Computed values

HISS run on CO2 in P42/mnm, started as P41212 (remark: doubtful: it includes the strain energy of another functional's geometry) finished: total energy with respect to the R-3c structure = -2.28 meV atom⁻¹